Calculated properties

Ni₅Pd (P4/mmm), ferromagnetic by r2SCAN+rVV10 → formation energy 0.0 eV per atom